compound; symmetry; theory; bulk modulus B [GPa]; experiment
PdNiCa2O6; C2/m; r2SCAN; 168; -
ZnBeTe2; P3m1; r2SCAN; 54; -
V2O5; Pnma; r2SCAN+rVV10; 53; V2O5 (Pmmn): bulk modulus = 50 GPa
SnPrNaSe3; Imm2; r2SCAN+rVV10; 43; -
IrTe3; P21/c; r2SCAN+rVV10; 38; -
Ta2NiO6; P321; r2SCAN+U; 226; -
Al2CaSi2; P-3m1; r2SCAN; 67; -
Fe2Ga3N5; I-4m2; r2SCAN; 187; -
4H-SnSe2; -; r2SCAN+rVV10; 32; -
CaFeSnP3O12; R3c; r2SCAN+U; 133; -
Rh3Fe3Mn2; P-4m2; r2SCAN; 167; -
Ba3As; C2/m; r2SCAN+rVV10; 13; -